| Formula | Symmetry | Theory | Result |
|---|---|---|---|
| Hg2Se2Br | P-1 | r2SCAN+rVV10 | dNN(Se–Se) 2.48 Å; minimum Hg–Se interatomic distance 2.50 Å; minimum Hg–Br interatomic distance 2.86 Å |
| C7H7Cl2NO2S | P-1 | r2SCAN+rVV10 | minimum H–N interatomic distance 1.02 Å; minimum C–H interatomic distance 1.08 Å; dNN(C–C) 1.38 Å; minimum O–S interatomic distance 1.43 Å; minimum C–Cl interatomic distance 1.73 Å |
| Sc4As3Se | Pm-3m | DFT (r2SCAN) | minimum Sc–As interatomic distance 2.73 Å; minimum Sc–Se interatomic distance 2.73 Å |
| Am2TiVO6 | C2/m | r2SCAN+U | minimum Ti–O interatomic distance 1.96 Å; minimum V–O interatomic distance 1.99 Å; minimum Am–O interatomic distance 2.41 Å |
| K2Ca(TeO3)2 | R-3m | DFT (r2SCAN) | minimum Te–O interatomic distance 1.86 Å; minimum Ca–O interatomic distance 2.37 Å; minimum K–O interatomic distance 2.75 Å |
| BaCaPd4Sn2 | P-6m2 | DFT (r2SCAN) | minimum Pd–Sn interatomic distance 2.71 Å; minimum Ca–Pd interatomic distance 2.88 Å; minimum Ba–Pd interatomic distance 3.33 Å |
| C14 FeBe2 | - | DFT (r2SCAN) | dNN(Be–Be) 2.05 Å; minimum Fe–Be interatomic distance 2.43 Å |
| Ac2OsO6 | P21/c | DFT (r2SCAN) | minimum Os–O interatomic distance 1.89 Å; minimum Ac–O interatomic distance 2.49 Å |
| Zr6FeP2 | P-62m | DFT (r2SCAN) | minimum Zr–Fe interatomic distance 2.58 Å; minimum Zr–P interatomic distance 2.80 Å |
| Ba2Sr3Nb10O30 | P1 | DFT (r2SCAN) | minimum Nb–O interatomic distance 1.82 Å; minimum Sr–O interatomic distance 2.58 Å; minimum Ba–O interatomic distance 2.71 Å |
| Lu2Au | Pnma | DFT (r2SCAN) | minimum Lu–Au interatomic distance 2.81 Å |
| SrAgSn | Pnma | DFT (r2SCAN) | minimum Ag–Sn interatomic distance 2.84 Å; minimum Sr–Ag interatomic distance 3.36 Å |
| Ti6CS2 | C2/m | DFT (r2SCAN) | minimum Ti–C interatomic distance 2.10 Å; minimum Ti–S interatomic distance 2.45 Å |
| Rh5Zn2InB2 | P4/mbm | DFT (r2SCAN) | minimum Rh–B interatomic distance 2.11 Å; minimum Rh–In interatomic distance 2.66 Å; minimum Zn–B interatomic distance 2.67 Å |
| Sr3Zn4Sn4 | Immm | DFT (r2SCAN) | dNN(Zn–Zn) 2.47 Å; minimum Zn–Sn interatomic distance 2.62 Å; minimum Sr–Sn interatomic distance 3.48 Å; minimum Sr–Zn interatomic distance 3.50 Å |
| Ra2LaAg5S6 | C2/m | r2SCAN+rVV10 | minimum Ag–S interatomic distance 2.41 Å; minimum La–S interatomic distance 2.88 Å; minimum Ra–S interatomic distance 3.26 Å |
| CaLaAuTe3 | C2/m | r2SCAN+rVV10 | minimum Au–Te interatomic distance 2.70 Å; minimum Ca–Te interatomic distance 3.16 Å; minimum La–Te interatomic distance 3.18 Å |
| KScP2S6 | Fdd2 | r2SCAN+rVV10 | minimum P–S interatomic distance 2.02 Å; minimum Sc–S interatomic distance 2.57 Å; minimum K–S interatomic distance 3.12 Å |
| K2BH4 | P21/m | r2SCAN+rVV10 | minimum B–H interatomic distance 1.22 Å; minimum K–H interatomic distance 2.70 Å |
| LiTl3Ce2Se6 | C2/m | r2SCAN+rVV10 | minimum Ce–Se interatomic distance 2.84 Å; minimum Li–Se interatomic distance 2.88 Å; minimum Tl–Se interatomic distance 3.25 Å |
| CsNaZn3O4 | Cm | DFT (r2SCAN) | minimum Zn–O interatomic distance 1.92 Å; minimum Na–O interatomic distance 2.19 Å; minimum Cs–O interatomic distance 2.96 Å |
| CaZnSnF6 | P312 | DFT (r2SCAN) | minimum Zn–F interatomic distance 2.04 Å; minimum Ca–F interatomic distance 2.25 Å; minimum Sn–F interatomic distance 2.42 Å |
| IrPdSi | Pnma | DFT (r2SCAN) | minimum Ir–Si interatomic distance 2.34 Å; minimum Pd–Si interatomic distance 2.47 Å |
| LaYNi4Ga2 | P-6m2 | DFT (r2SCAN) | minimum Ni–Ga interatomic distance 2.43 Å; minimum Y–Ni interatomic distance 2.71 Å; minimum La–Ni interatomic distance 2.88 Å |
| anti-Th3P4-type Y4Sb3 | - | r2SCAN+rVV10 | minimum Y–Sb interatomic distance 3.08 Å |
| Eu2ScMoO6 | P21/c | r2SCAN+U | minimum Mo–O interatomic distance 2.01 Å; minimum Sc–O interatomic distance 2.07 Å; minimum Eu–O interatomic distance 2.38 Å |
| La6SbP4 | Cmcm | r2SCAN+rVV10 | minimum La–P interatomic distance 2.87 Å; minimum La–Sb interatomic distance 3.23 Å |
| Ta5Nb4Al | C2/m | DFT (r2SCAN) | minimum Ta–Nb interatomic distance 2.80 Å; dNN(Ta–Ta) 2.81 Å; minimum Ta–Al interatomic distance 2.82 Å |
| Sc2MgAu | P4/mmm | DFT (r2SCAN) | minimum Sc–Au interatomic distance 2.94 Å; minimum Sc–Mg interatomic distance 3.08 Å |
| Rb3Sc2PaTe6 | C2/m | r2SCAN+rVV10 | minimum Sc–Te interatomic distance 2.98 Å; minimum Pa–Te interatomic distance 3.11 Å; minimum Rb–Te interatomic distance 3.53 Å |
| K2Pb2SeS2 | C2/m | r2SCAN+rVV10 | minimum Pb–S interatomic distance 2.64 Å; minimum Pb–Se interatomic distance 2.94 Å; minimum K–Se interatomic distance 3.19 Å |
| Cu2Pd3O8 | C2/m | r2SCAN+U | minimum Pd–O interatomic distance 1.96 Å; minimum Cu–O interatomic distance 2.00 Å |